Simulation summary

According to VASP (PBE), Tl in a dilute Ag–Tl alloy at 500 °C and +0.9 GPa (remark: positive pressure is hydrostatic tension) has a binding energy of the vacancy–solute complex of 0.166 eV, an attempt frequency (ν*) of 1.16 THz and a log₁₀ solute diffusivity (cm²/s) of -9.700.

At the VASP (PBE) level, Sb in Rh at 150 °C and −1.5 GPa (remark: positive pressure is hydrostatic tension) shows a binding energy of the vacancy–solute complex of 0.348 eV, an impurity–vacancy exchange barrier of 0.801 eV, a relaxation volume per solute atom of 5.92 Å^3 and a log₁₀ solute diffusivity (cm²/s) of -37.42.

According to VASP (PBE), In in a dilute Rh–In alloy at 360 °C and +0.6 GPa (remark: positive pressure is hydrostatic tension) has a binding energy of the vacancy–solute complex of 0.249 eV, an impurity–vacancy exchange barrier of 0.663 eV, a relaxation volume per solute atom of 5.78 Å^3 and a log₁₀ solute diffusivity (cm²/s) of -25.53.

At the VASP (PBE) level, Hf in a dilute Rh–Hf alloy at 150 °C and +0.3 GPa (remark: positive pressure is hydrostatic tension) shows a binding energy of the vacancy–solute complex of 0.0640 eV, an impurity–vacancy exchange barrier of 0.953 eV, a relaxation volume per solute atom of 5.49 Å^3 and a log₁₀ solute diffusivity (cm²/s) of -37.36.

According to GGA-PBEsol, Au in a dilute Cu–Au alloy at 600 °C and −0.8 GPa (remark: positive pressure is hydrostatic tension) has a binding energy of the vacancy–solute complex of 0.153 eV, an impurity–vacancy exchange barrier of 0.816 eV and a relaxation volume per solute atom of 6.63 Å^3.

At the DFT code (LDA) level, Tl in a dilute Cu–Tl alloy at 330 °C and −1.5 GPa (remark: positive pressure is hydrostatic tension) shows a binding energy of the vacancy–solute complex of 0.492 eV, a relaxation volume per solute atom of 11.8 Å^3, an activation energy Ea of the impurity diffusion coefficient of 1.80 eV and a log₁₀ solute diffusivity (cm²/s) of -17.12.

At the GGA-PBEsol level, Pb in a dilute Ir–Pb alloy at 745 °C and −0.3 GPa (remark: positive pressure is hydrostatic tension) shows a binding energy of the vacancy–solute complex of 0.809 eV, a relaxation volume per solute atom of 7.14 Å^3 and an attempt frequency (ν*) of 1.91 THz.

According to VASP (PBE), Ta in a dilute Cu–Ta alloy at 580 °C and −0.3 GPa (remark: positive pressure is hydrostatic tension) has a binding energy of the vacancy–solute complex of 0.0778 eV, a relaxation volume per solute atom of 8.42 Å^3, an attempt frequency (ν*) of 3.97 THz and a log₁₀ solute diffusivity (cm²/s) of -12.53.